DFT results

1. the gas-phase reaction CrBr4 → CrBr3 + Br: PBE0-D3(BJ) Cr-Br bond length to the leaving ligand in the reactant 2.248 angstrom, sum of Wiberg-Mayer bond orders to the leaving ligand 1.00, relaxed force constant of the breaking bond 225 N/m, net charge on the dissociating ligand in the undissociated reactant from Bader analysis -0.38 e, electronic dissociation energy to unrelaxed fragments 212 kJ/mol